First-principles data

When SrBi2O4 in #12 is calculated with r²SCAN, the crystallographic density D_x is 7.11 g/cm³ and the cohesion energy is 4.39 eV per atom. In experiments on SrBi2O4 (C2/m), the density is 7.392 g/cm³ (from XRD lattice parameters).

When Hf15Cr16Si16 in Cm (no spin) is calculated with r²SCAN, the crystallographic density D_x is 9.22 g/cm³, the cohesion energy is 5.27 eV per atom and the electronic DOS g(E_F) is 0.449 per eV per atom.

We ran r²SCAN on LiSmS2 in #141 (elements: metals) and found that its ΔE for the lowest-energy site swap of two unlike atoms is 0.47 eV.

When zinc phosphorus trisulfide (Zn2P2S6) in #148 is calculated with G0W0 with spin-orbit coupling, the calculated band gap E_g is 3.5 eV. Experiment gives Zn2P2S6 (C2/m) an optical gap of 3.4 eV.